Calculated properties

We ran LDA on CsNaMoCl6 (P312) and found that its DOS near EF (about ±0.2 eV) is 0.820 states/eV per atom, its spin polarization P close to the Fermi level is 100 % and its largest atomic spin magnetic moment is 1.819 μ_B.
When Sn3S2Se2Te2 (P3m1) (in the Pt3S2Se2Te2 lattice) is calculated with HISS, the theoretical band gap Eg is 0.00 eV.
We ran B3LYP on SnPb2SiO8 (C2/m) and found that its theoretical direct gap Eg,dir is 1.479 eV.
When BaPbPtO3 (C2/m) is calculated with HSE06 (remark: doubtful: this method may have relaxed the cell to another structure than the given one), the theoretical band gap Eg is 2.07 eV.